Within rev-vdW-DF2, Zn(N(CH3)2)(C2H5) adsorbed on Mo(110) (remark: this method missed its lab check on binding energies) is found to have a Gibbs adsorption energy within the harmonic approximation at 200 °C and 10 Pa of -1.34 eV, a Gibbs adsorption energy within the harmonic approximation at 300 °C and 10 Pa of -1.08 eV and a Gibbs adsorption energy within the harmonic approximation at 400 °C and 10 Pa of -0.81 eV.